DFT results

Q: What does HSE06 ΔSCF on r²SCAN+rVV10 geometries give for an F atom (bonded to Mo; F-Mo 1.84 Å) of intact adsorbed MoF6 on pristine monoclinic HfO2(001) (coverage 0.95 per nm²) (remark: not checked against measurements; the surface is metastable, as it has a lower form; partly dissociated, with a bond stretched by over 18%; at best metastable, as a reacted form is lower; a bond of the surface opens; less sure, as electrons probably drifted into a level that the hole pulls down)?
A: The chemical shift ΔEb of the fluorine 1s binding energy relative to fluorine bonded to molybdenum in MoF6 vapour is -2.52 eV.